DFT results

NH2/NH-terminated β-Si3N4(0001) (6.0 NH2/nm², 6.0 NH/nm²), etch step (*N)2(*NH)Si(OCH3) + HF(g) + H2O(g) → (*N)2SiF(OCH3)···*NH2 + H2O(g) (HF adding across the Si-N back bond (to *NH), with H2O as the proton's relay), A_cell = 1.50 nm² / r2SCAN+rVV10 (remark: not checked against measurements) / combined adsorption energy E_ads of both molecules in the pre-reaction complex (negative if favourable): -1.47 eV
OH-terminated a-SiO2, 4.1 OH/nm², etch step (*O)3SiF + HF(g) + HF(g) → (*O)2SiF2 + *OH + HF(g) (HF breaking the Si-O back bond, with a second HF as the proton's relay), initial first coordination shell of one Si: F at 1.59 Å and O at 1.60, 1.62, 1.63 Å, in-plane cell area 1.45 nm² / ωB97M-V//r2SCAN+rVV10 (remark: not checked against measurements; one patch of a glass that a learned potential made; one site of one small amorphous model; the reference surface relaxed to a lower form; the surface is metastable, as it has a lower form) / combined adsorption energy of the two reactant molecules before reaction (negative = exothermic): -1.07 eV / reaction energy from the separated reactants to the separated products: -1.08 eV / energy of reaction at the most favorable site found, from isolated reactants to desorbed products: -1.61 eV / reaction energy before product desorption, relative to the separated reactants: -1.47 eV